Q: What does DFT-HSE06 give for V_O in TiN(001)/a-Al2O3/TiN(001) with 5.2×10¹⁴ cm⁻² extra O (amorphous Al2O3 region, 3.9 Å away from the last atomic plane of the electrode at interface 1, bonded to 3×Al, 8.6×10¹³ cm⁻²) (remark: one site in one model; only its sign was checked against measurements)?
A: The shift of the electron barrier (positive if the effective work function rises) is -0.58 eV.